DFT results

## cation-codoped polar orthorhombic HfO2 containing La (6.25% of cation sites) and P (6.25% of cation sites), zero external stress, one Hf28La2P2O64 SQS supercell, one domain, index 1 for the long axis and 3 for the polar axis, pointing along P relative to fluorite
r2SCAN results
remark: not checked against measurements
stiffness coefficient C44: 58 GPa
stiffness coefficient C55: 36 GPa
stiffness coefficient C66: 74 GPa

## sodium-doped HfO2 in the polar Pca2_1 phase, Na on 6.25% of cation sites with compensating V_O on 4.69% of O sites, zero external stress, one Hf30Na2O61 SQS supercell, one domain, index 1 for the long axis and 3 for the polar axis, pointing along P relative to fluorite
r2SCAN results
remark: not checked against measurements
stiffness coefficient C44: 72 GPa
stiffness coefficient C55: 63 GPa
stiffness coefficient C66: 88 GPa

## lanthanum-doped HfO2 in the polar Pca2_1 phase, La on 6.25% of cation sites with compensating V_O on 1.56% of O sites, biaxially strained (0%) (001) film, one Hf30La2O63 special quasi-random supercell, monodomain state, direction 1 the long axis and direction 3 the polar axis, with P measured from fluorite
r²SCAN+rVV10 results
remark: not checked against measurements
stiffness coefficient C44: 92 GPa
stiffness coefficient C55: 85 GPa
stiffness coefficient C66: 120 GPa

## anion-doped polar o-Hf0.5Zr0.5O2 with 3.12% of the anion sites occupied by N and 1.56% of the O sites vacant as charge compensation, biaxially strained (-2%) (001) film, one Hf16Zr16O61N2 special quasi-random supercell, monodomain state, direction 1 the long axis and direction 3 the polar axis, with P measured from fluorite
LDA results
remark: not checked against measurements
stiffness coefficient C44: 87 GPa
stiffness coefficient C55: 100 GPa
stiffness coefficient C66: 141 GPa

## polar orthorhombic HfO2 (space group Pca2_1) with 3.12% of the cations replaced by La and 1.56% of the anions replaced by H, zero external stress, one Hf31LaO63H SQS supercell, one domain, index 1 for the long axis and 3 for the polar axis, pointing along P relative to fluorite
r2SCAN results
remark: not checked against measurements
stiffness coefficient C44: 95 GPa
stiffness coefficient C55: 89 GPa
stiffness coefficient C66: 129 GPa

## sodium-doped ZrO2 in the polar Pca2_1 phase, Na on 6.25% of cation sites with compensating V_O on 4.69% of O sites, zero external stress, one Zr30Na2O61 SQS supercell, one domain, index 1 for the long axis and 3 for the polar axis, pointing along P relative to fluorite
LDA results
remark: not checked against measurements
stiffness coefficient C44: 68 GPa
stiffness coefficient C55: 69 GPa
stiffness coefficient C66: 94 GPa